DFT results

Crystal  Symmetry  Case  Functional  Remark  Substitution energy [eV]
NSSc4  C2/m, No. 12  sulfur-site bromine, site fraction 1/6  MACE-MPA-0 (machine-learned potential)  -  2.50
chalcopyrite copper aluminium disulphide  I-42d, No. 122  sulfur-site tellurium, site fraction 1/16  r2SCAN  -  1.66
Bi2Sb2Te3  R-3m, No. 166  bismuth-site lead, site fraction 1/8  MS1  doubtful: it includes the strain energy of another functional's geometry  0.30
LaSSbZn  R-3m, No. 166  antimony-site tellurium, site fraction 1/8  optB86b-vdW  doubtful: it includes the strain energy of another functional's geometry  -0.39
Al3Co4Ga  Pmmm, No. 47  aluminum-site germanium (site 2 of 2), site fraction 1/12  PET-OMat-S (machine-learned potential)  -  0.99
CoPdPtV  I-4m2, No. 119  cobalt-site iron, site fraction 1/8  r2SCAN  doubtful  -0.21
AsCrFe  P-62m, No. 189  chromium-site niobium, site fraction 1/9  MACE-MPA-0 (machine-learned potential)  not the ground state  -0.98
C2SiSn  R3m, No. 160  tin-site aluminum, site fraction 1/7  r2SCAN  -  -1.94
CGe2Si2  Imm2, No. 44  silicon-site aluminum (site 1 of 4), site fraction 1/20  PET-OMAD-S (machine-learned potential)  -  0.56
alpha-strontium metasilicate  C2/c, No. 15  strontium-site yttrium (site 1 of 2), site fraction 1/6  r2SCAN  -  1.89
BeCN2  I-42d  Zn substituting for Be, 1 in 12  PBEsol  -  1.66
Ca2Ge3Pd4Sn  C222, No. 21  germanium-site gallium (4-fold site), site fraction 1/9  r2SCAN  -  -0.40
MoRh6Sn  P4/mmm, No. 123  tin-site bismuth, site fraction 1/4  BEEF-vdW  doubtful: it includes the strain energy of another functional's geometry  1.18
Al2OSc6  Fm-3m, No. 225  oxygen-site selenium, site fraction 1/4  BEEF-vdW  doubtful: it includes the strain energy of another functional's geometry  5.09
wurtzite-stannite Ag2HgSe4Sn  -  silver-site bismuth, site fraction 1/8  PBEsol  doubtful  0.65
Al3GaIn3P7  R3m, No. 160  indium-site mercury (site 1 of 3), site fraction 1/9  r2SCAN+SOC  doubtful: it includes the strain energy of another functional's geometry  1.54
δ-elemental chromium  -  substitutional yttrium impurity (12-fold site), site fraction 1/32  HSE06  doubtful: it includes the strain energy of another functional's geometry  5.16
cubic perovskite BaMoO3  Pm-3m, No. 221  molybdenum-site scandium, site fraction 1/8  HSE06  doubtful: it includes the strain energy of another functional's geometry  -5.40
Ba2O6RuTa  Fm-3m, No. 225  tantalum-site indium, site fraction 1/4  LDA  doubtful: it includes the strain energy of another functional's geometry  6.47
Ni3W4  P1, No. 1  tungsten-site molybdenum (site 2 of 4), site fraction 1/16  PBEsol  -  -0.16
Cu3Si2Sr  P63/mmc, No. 194  silicon-site germanium, site fraction 1/12  PBEsol  -  0.00
AlCr5V6  C2/m, No. 12  vanadium-site manganese (next to 1 Al, 7 Cr and 6 V), site fraction 1/12  LDA  doubtful: it includes the strain energy of another functional's geometry  -0.05
C6MoSi4W  P3m1, No. 156  silicon-site bismuth (site 1 of 4), site fraction 1/16  BEEF-vdW  doubtful: it includes the strain energy of another functional's geometry  4.76
Hf2TaS4Te2  P3m1  Se substituting for Te (next to 3 Ta), 1 in 8  PET-OMAD-S (machine-learned potential)  doubtful: it includes the strain energy of another functional's geometry  -0.65
AlAs5Ga6Sb2  P1, No. 1  antimony-site selenium (next to 3 Al and 1 Ga), site fraction 1/6  MS-PBEl  doubtful: it includes the strain energy of another functional's geometry  -0.77
Hg8STe7  Fmm2, No. 42  mercury-site aluminum (site 2 of 4), site fraction 1/16  r2SCAN  doubtful  -0.48
Cu2NiPt  I4/mmm, No. 139  nickel-site palladium, site fraction 1/8  HSE06  doubtful  -4.44
Ir2Si  Pnma, No. 62  silicon-site gold, site fraction 1/8  r2SCAN+rVV10  -  3.91
CuGaZr  Pnma, No. 62  copper-site iron, site fraction 1/8  LDA  doubtful: it includes the strain energy of another functional's geometry  0.26
anti-bixbyite trimagnesium dinitride  -  magnesium-site beryllium, site fraction 1/24  HSE06  doubtful: it includes the strain energy of another functional's geometry  0.52
zirconium (Zr)  Fm-3m, No. 225  substitutional hafnium impurity, site fraction 1/27  rMS-RPBEl  doubtful: it includes the strain energy of another functional's geometry  0.08
F6RuTl  R-3, No. 148  ruthenium-site cobalt, site fraction 1/4  r2SCAN  doubtful  2.18